amorphous InGaZnO4, reaction Ga-O + NH3 → Ga-NH2 + H-O of one molecule with one Ga-O bond, at one 1.84 Å bond picked as typical, with the attacked Ga bonded to 4 O, and the leaving O to 2 Ga and 1 Zn at angles of 115° and 122° to the bond, before the molecule comes / r2SCAN+rVV10 (remark: a learned potential made the glass) / Bader atomic charge Q of the attacked gallium centre: 1.90 e / q_Bader(leaving O): -1.29 e